formula & space group & functional & shear elastic modulus [GPa] & E-modulus [GPa] & Poisson's ratio σ & mass density [g/cm^3] & bulk modulus −V(∂P/∂V) [GPa] & A^U \\
\hline
Si$_{2}$TiZr & Pmn2$_{1}$ & r2SCAN meta-GGA & 101 & 248 & 0.23 & 5.00 & 151 & 0.32 \\